First-principles data

- Si(100)-(2×1):Cl with Cl–Si–Si–Cl dimers, C atom (bonded to 2 H, and to Cl and Si of the surface) of intact adsorbed CH2, coverage 0.85 × 10¹⁴ cm⁻²: r2SCAN ΔSCF on r2SCAN+rVV10 geometries (remark: not checked against measurements; at best metastable, as a reacted form is lower) C 1s BE shift, initial-state part (reference: C bonded to 4 H in gas-phase CH4) 3.48 eV
- NH-terminated TiN(111) (1 ML of NH on the sites of the next N layer), C atom (in C8H24N4Ta; bonded to 3 H and N; one of 8 alike) of the adsorbed product of the step N-H* + Ta(NMe2)5 → N-Ta(NMe2)4* + HNMe2, coverage 1.08 × 10¹⁴ cm⁻²: r2SCAN ΔSCF on r2SCAN+rVV10 geometries (remark: not checked against measurements; an idealized termination; the product may have lower forms) initial-state part of the C 1s shift (relative to C bonded to 3 H and N in gaseous Ta(NMe2)5, after adding the adsorbate-free surface's work function) -0.61 eV
- Ru(0001) surface with a 1/4 ML p(2×2) oxygen adlayer in hcp hollow sites, C atom (in C4H11NSi; bonded to 3 H and C; 3.3 Å above the adsorbate-free surface's top heavy atom) of reacted SiH3(NEt2) (split into C4H11NSi (on O and Ru) and 2 × H (on Ru)), coverage 0.99 × 10¹⁴ cm⁻²: r2SCAN ΔSCF on r2SCAN+rVV10 geometries (remark: not checked against measurements; other products may be lower) initial-state part of the C 1s shift (relative to C bonded to 3 H and C in gaseous SiH3(NEt2), after adding the adsorbate-free surface's work function) 1.24 eV
- 4H-SiC (space group P63mc), Ti_Si-C_i, 4H polytype, charge 0, on the Si site with 4 C at 1.88 to 1.89 Å and the C site with 4 Si at 1.89 Å, atom: C with 1 C at 1.34 Å, 1 Si at 1.73 Å and 1 Ti at 2.01 Å, part of the defect: r2SCAN ΔSCF (remark: such values missed their lab check) initial-state term of ΔE_B(C 1s) (reference: mean over C sites in the perfect lattice) 0.80 eV
- hydroxylated bixbyite Y2O3(111) substrate with 3.1 × 10¹⁴ bridging OH groups/cm², C atom (in C5H7O2; bonded to O and 2 C; one of 2 alike) of reacted acetylacetone (enol) (split into C5H7O2 (on Y) and H (on O)), coverage 0.52 × 10¹⁴ cm⁻²: r2SCAN ΔSCF on r2SCAN+rVV10 geometries (remark: not checked against measurements; other products may be lower) initial-state part of the C 1s shift (relative to C bonded to O and 2 C in gaseous Hacac, C-O 1.25 Å, C-C 1.43 to 1.50 Å) -0.30 eV
- bare hexagonal La2O3(0001), C atom (bonded to 3 H and Si; one of 3 alike) of intact adsorbed SiMe3Cl, coverage 0.83 per nm²: r2SCAN ΔSCF on r2SCAN+rVV10 geometries (remark: not checked against measurements; at best metastable, as a reacted form is lower) initial-state part of the C 1s shift relative to C bonded to 3 H and Si in gaseous SiMe3Cl 0.40 eV
- clean Ir(111), C atom (in C5H7CuO2; bonded to H and 2 C) of the adsorbed product of the step Cu(acac)2 → Cu(acac)* + acac*, coverage 0.98 × 10¹⁴ cm⁻²: r2SCAN ΔSCF on r2SCAN+rVV10 geometries (remark: not checked against measurements; the product may have lower forms) C 1s binding-energy shift excluding final-state relaxation, with the pre-adsorption surface work function added (reference: C bonded to 4 H in gas-phase CH4) 1.58 eV
- low-cristobalite SiO2 (101) facet terminated by single silanols at 4.9/nm², C atom (in C6H15HfO3; bonded to 3 H and C; one of 3 alike) of the adsorbed product of the step O-H* + Hf(OEt)4 → O-Hf(OEt)3* + EtOH, coverage 0.61 × 10¹⁴ cm⁻²: r2SCAN ΔSCF on r2SCAN+rVV10 geometries (remark: not checked against measurements; the product may have lower forms) initial-state part of the C 1s shift (relative to C bonded to 3 H and C in gaseous Hf(OEt)4) 0.29 eV